First-principles data

compound	case	theory	remark	energy change on moving the solute from a substitutional site in bulk CuAl2 to the segregation site [eV]
W substituting for Al at the (211) twin boundary in θ-CuAl2	substituting for Al 1.5 Å from the boundary plane, one solute atom per 0.74 nm²	r2SCAN	not checked against measurements	-0.33